orthorhombic MgZr2O5 [Cmcm, no. 63], (110) slab; r²SCAN; ionization energy 6.80 eV
monoclinic Nb3Rh7 [C2/m, no. 12]; r²SCAN; formation enthalpy -0.54 eV atom⁻¹